Calculated properties

LC-ωPBE-D3(BJ)/SMD//B3LYP-D4 predicts that the aqueous cleavage of the Si-N bond of Si(NH2)3-NHSiH3 (a cluster model of silicon nitride) by F⁻ (3 further explicit waters, etchant at 1 mol/L, associative path) (remark: this method missed its lab check; ωB97M-V's Si-N barriers are far below those from measured etch rates) has a Gibbs free energy of activation ΔG‡ at 25 °C for the greatest climb from the reactants or any previously reached minimum of 93.7 kJ/mol and a decadic logarithm of the Eyring–Polanyi rate per bond in s⁻¹ at 25 °C with etchant at 1 mol dm⁻³ of -3.6.

ωB97M-V/SMD//B3LYP-D4 predicts that the aqueous cleavage of the Si-N bond of Si(NH2)2F-NHSiH3 (a cluster model of silicon nitride) by F⁻ (6 further explicit waters, etchant at 1 mol/L, an alternative to the lowest path found, associative path) (remark: this method missed its lab check; ωB97M-V's Si-N barriers are far below those from measured etch rates) has a Gibbs free energy of activation ΔG‡ at 25 °C for the greatest climb from the reactants or any previously reached minimum of 62.8 kJ/mol.

r2SCAN-D4/SMD//B3LYP-D4 gives H3PO4-induced Si–N bond breaking in water at the Si(OH)-NH vertex of a Si4(NH)6 cage that represents silicon nitride and carries H at its remaining vertices (3 extra explicit H2O, [etchant] = 1 M, direct, adduct-free alternative to the lowest pathway found) (remark: this method missed its lab check; ωB97M-V's Si-N barriers are far below those from measured etch rates) a Gibbs free energy of activation ΔG‡ at 25 °C for the greatest climb from the reactants or any previously reached minimum of 29.2 kJ/mol.

ωB97M-V/C-PCM//B3LYP-D4 gives the HF-aided aqueous reaction of water with the SiO2 model cluster Si(OH)2F-OSiH3 that breaks the Si–O bond (explicit solvation by 3 further H2O, 1 mol dm⁻³ etchant, by an associative mechanism) (remark: this method missed its lab check) a Gibbs free energy of activation ΔG‡ at 25 °C for the greatest climb from the reactants or any previously reached minimum of 79.2 kJ/mol and a decadic logarithm of the Eyring–Polanyi rate per bond in s⁻¹ at 25 °C with etchant at 1 mol dm⁻³ of -1.1.

LC-ωPBE-D3(BJ)/SMD//B3LYP-D4 gives the aqueous cleavage of the Si-N bond of Si(NHSiH3)2F-NHSiH3 (a cluster model of silicon nitride) by H3PO4 (3 further explicit waters, etchant at 1 mol/L, an alternative to the lowest path found, associative path) (remark: this method missed its lab check; ωB97M-V's Si-N barriers are far below those from measured etch rates) a Gibbs free energy of activation ΔG‡ at 25 °C for the greatest climb from the reactants or any previously reached minimum of 48.0 kJ/mol.

ωB97M-V/SMD//B3LYP-D4 predicts that Si–Si bond breaking by H3PO4 attack on SiH(SiH3)(OH)-SiH3 in water (cluster model for Si) (3 additional explicit water molecules, 1 M etchant, direct pathway without adduct formation) (remark: this method missed its lab check) has a Gibbs free energy of activation ΔG‡ at 25 °C for the greatest climb from the reactants or any previously reached minimum of 107.6 kJ/mol, a decadic logarithm of the Eyring–Polanyi rate per bond in s⁻¹ at 25 °C with etchant at 1 mol dm⁻³ of -6.1 and a per-bond log_10(k_TST/L mol⁻¹ s⁻¹) at 25 °C in the dilute limit of -6.1.

PBE0-D3(BJ)/SMD//B3LYP-D4 gives HF2⁻-mediated Si–O bond breaking with NH4⁺ participation in the SiO2 model compound Si(OH)3-OSiH3 in water (microsolvated by 3 additional H2O, c(preassociated etchant) = 1 mol/L, associative path) (remark: this method missed its lab check) a Gibbs free energy of activation ΔG‡ at 25 °C for the greatest climb from the reactants or any previously reached minimum of 51.9 kJ/mol and a log10 k (Eyring, per bond, k in s⁻¹, 25 °C, 1 M preassociated etchant) of 3.7.

ωB97M-V/SMD//B3LYP-D4 gives Si–O scission by 2 HF(aq) in the Si(OSiH3)2F-OSiH3 cluster representing SiO2 (with 3 extra waters treated explicitly, 1 mol L⁻¹ preassembled etchant, via an associative path other than the lowest path identified) (remark: this method missed its lab check) a Gibbs free energy of activation ΔG‡ at 25 °C for the greatest climb from the reactants or any previously reached minimum of 57.7 kJ/mol.

ωB97M-V/C-PCM//B3LYP-D4 gives the scission of the Si-N bond of Si(NH2)3-N(SiH3)2 (a Si3N4 model cluster) by OH⁻ in aqueous solution (explicit solvation by 3 further H2O, 1 mol dm⁻³ etchant, by an associative mechanism) (remark: this method missed its lab check; ωB97M-V's Si-N barriers are far below those from measured etch rates) a Gibbs free energy of activation ΔG‡ at 25 °C for the greatest climb from the reactants or any previously reached minimum of 64.2 kJ/mol and a decadic logarithm of the Eyring–Polanyi rate per bond in s⁻¹ at 25 °C with etchant at 1 mol dm⁻³ of 1.5.

ωB97M-V/C-PCM//B3LYP-D4 gives the aqueous cleavage of the Si-O bond of Si(NH2)(OH)2-OSiH3 (a cluster model of silicon oxynitride) by acid hydrolysis with H3O⁺ (3 further explicit waters, etchant at 1 mol/L, an alternative to the lowest path found, associative path) (remark: this method missed its lab check) a Gibbs free energy of activation ΔG‡ at 25 °C for the greatest climb from the reactants or any previously reached minimum of 36.5 kJ/mol.

PBE0-D3(BJ)/SMD//B3LYP-D4 predicts that F⁻ attack in aqueous solution that breaks the Si–Si bond of SiH2-Si on a (100)-type edge of a ten-atom silicon cage passivated with hydrogen (3 extra explicit H2O, [etchant] = 1 M, direct, adduct-free alternative to the lowest pathway found) (remark: this method missed its lab check; rough, as a constrained structure stands in for a saddle) has a Gibbs free energy of activation ΔG‡ at 25 °C for the greatest climb from the reactants or any previously reached minimum of 103.7 kJ/mol.

ωB97M-V/C-PCM//B3LYP-D4 gives the aqueous cleavage of the Si-Si bond of SiH-Si under the dimer of a nine-atom cage cut from Si(100) and capped with H (a cluster model of silicon) by water (neat H₂O, 3 added explicit H₂O, associative route other than the lowest-lying one located) (remark: this method missed its lab check; the vibrations don't confirm a saddle) a Gibbs free energy of activation ΔG‡ at 25 °C for the greatest climb from the reactants or any previously reached minimum of 146.6 kJ/mol.